When La₆Pd₉Au₃Si₂Sb₁₀ (space group No. 21) (closely spaced dopants) is calculated with DFT (r2SCAN) (remark: doubtful), the energy change ΔE on forming the pair from isolated defects is -0.338 eV.